Calculated properties

Within r2SCAN+rVV10, a C atom (in C2H6N; bonded to 3 H and N; one of 2 alike) of reacted Ta(NMe2)5 (split into C8H24N4Ta (on Ru) and C2H6N (on Ru)) on uncovered (0001) face of ruthenium (at a coverage of 0.99/nm²) (remark: other products may be lower) is found to have a smallest bond length d(C–H) of 1.09 Å, a length of the longest carbon–hydrogen bond of 1.11 Å, a C-N bond distance of 1.47 Å and a vertical distance above the highest heavy atom of the adsorbate-free surface of 2.6 Å.

A C atom (in C16H41HfN4; bonded to 2 H, N and C; C-N 1.45 Å, C-C 1.52 Å; one of 5 alike) of reacted Hf(NEt2)4 (turned into C16H41HfN4 (with H from the slab, on O)) on amorphous SiO2 with 4.1 OH per nm² (coverage 0.34 per nm²) was studied in r2SCAN+rVV10 (remark: one small patch, and a learned potential made the glass; the surface is metastable, as it has a lower form; other products may be lower), where its smallest bond length d(C–H) equals 1.10 Å, its length of the longest carbon–hydrogen bond equals 1.11 Å and its vertical distance above the highest heavy atom of the adsorbate-free surface equals 3.1 Å.

Within r2SCAN+rVV10, a C atom (in C6H23HfN6Ti; bonded to 3 H and N; one of 6 alike) of the adsorbed product of the step Hf-N-H* + Ti(NMe2)4 → Hf-N-Ti(NMe2)3* + HNMe2 (earlier: HfCl4 binds at N-H and loses Cl as HCl, then NH3 replaces the grafted group's Cl with NH2, releasing HCl (three times)) on NH2- and NH-covered beta-phase Si3N4(0001) (6.0 and 6.0 per nm², respectively) (at a coverage of 0.67/nm²) (remark: the product may have lower forms) is found to have a smallest bond length d(C–H) of 1.09 Å, a length of the longest carbon–hydrogen bond of 1.11 Å, a C-N bond distance of 1.45 Å and a vertical distance above the highest heavy atom of the adsorbate-free surface of 3.3 Å.